DFT results

Compound & Space group & Method & Remark & Mixing enthalpy with respect to Amm2 In$_{2}$Ga$_{2}$P$_{3}$As and Amm2 In$_{2}$Al$_{2}$P$_{3}$As [meV/atom] \\
\hline
orthorhombic In$_2$AlGaP$_3$As & Amm2 & HSEsol & doubtful: it includes the strain energy of another functional's geometry & 4.116 \\